BiNiTe (space group Pmn2_1, No. 31), (100) facet, 11.9 Å thick film by PBEsol → calculated bandgap 0.00 eV
Mg2YAg (space group F-43m), (110) surface, 5.0 Å film by r2SCAN → calculated bandgap 0.00 eV